First-principles data

Na2YIO6 (P21/c)
functional: DFT-r2SCAN
electron band mass: 0.75 m0

monoclinic Cs₂Na₃TlO₄ (cesium sodium thallium oxide) (P2₁/c)
functional: DFT-r2SCAN
electron band mass: 0.44 m0

monoclinic Ba₂LaWO₆ (barium lanthanum tungsten oxide) (P2₁/c)
functional: r²SCAN+U
electron band mass: 0.98 m0

orthorhombic BaZn₂As₂ (barium zinc arsenide) (Fddd)
functional: r²SCAN+rVV10
electron band mass: 0.29 m0

trigonal K₃AgMo₂O₈ (potassium silver molybdenum oxide) (P3̄m1)
functional: DFT-r2SCAN
electron band mass: 6.00 m0

tetragonal strontium lanthanum gallate (I4mm)
functional: DFT-r2SCAN
electron band mass: 0.72 m0

tetragonal CH₂N₄O (P4₁2₁2)
functional: r²SCAN+rVV10
electron band mass: 7.10 m0

cubic cesium silver iron chloride (Fm3̄m)
functional: r²SCAN+U+rVV10
electron band mass: 1.90 m0

tetragonal HfTiGe₂O₈ (I4̄m2)
functional: DFT-r2SCAN
electron band mass: 5.00 m0

monoclinic C₁₀H₁₆N₄O₅ (C2/c)
functional: r²SCAN+rVV10
electron band mass: 29.00 m0

trigonal MgBe₂As₂ (magnesium beryllium arsenide) (P3̄m1)
functional: DFT-r2SCAN
electron band mass: 0.31 m0

rhombohedral rubidium hexafluoroarsenate (R3̄)
functional: DFT-r2SCAN
electron band mass: 0.91 m0

trigonal InSnSe₃ (indium tin selenide) (P3̄1m)
functional: r²SCAN+rVV10
electron band mass: 0.13 m0

orthorhombic Bi₄Cu₄S₉ (bismuth copper sulfide) (Pnma)
functional: DFT-r2SCAN
electron band mass: 0.73 m0

rhombohedral SrTi(BO₃)₂ (R3̄)
functional: DFT-r2SCAN
electron band mass: 4.00 m0

tetragonal CoMnAlO₄ (cobalt manganese aluminum oxide) (P4₁22)
functional: r²SCAN+U
electron band mass: 4.80 m0

anti-K2NiF4-type K₄OBr₂
functional: r²SCAN+rVV10
electron band mass: 0.43 m0

triclinic C₁₁H₁₂Cl₂N₂OS₂ (P1̄)
functional: r²SCAN+rVV10
electron band mass: 9.50 m0

C20H24Cl4N2O4Pd (P-1)
functional: r²SCAN+rVV10
electron band mass: 17.00 m0

tetragonal K₂BaSiTe₄ (I4̄2m)
functional: r²SCAN+rVV10
electron band mass: 0.40 m0

monoclinic NiSbBO₅ (C2/c)
functional: r²SCAN+U
electron band mass: 18.00 m0

trigonal Li₂CdO₂ (lithium cadmium oxide) (P3̄m1)
functional: DFT-r2SCAN
electron band mass: 0.43 m0

monoclinic Li₃Bi₂NpSe₆ (lithium bismuth neptunium selenide) (C2/m)
functional: DFT-r2SCAN
electron band mass: 0.71 m0

SrReCl6 (R-3)
functional: r²SCAN+rVV10
electron band mass: 5.10 m0